Task: estimate the LAK on r²SCAN geometries result for Sc-doped GaAs (F-43m, 6.9×10²⁰ cm⁻³, 3.12% of Ga sites substituted) (neutral dopants in a periodic supercell, undoped r2SCAN lattice parameters, without SOC) (remark: not checked against measurements).
Answer: mean energy of the Sc d level in the conduction band relative to the VBM 2.20 eV, lower edge of the resonant Sc d level in the CB with respect to the VBM 1.87 eV, upper edge of the Sc d level in the conduction band relative to the VBM 2.55 eV, Sc d-level occupancy (level in the CB) 0.0 % and Sc character of the Sc d level in the conduction band 52 %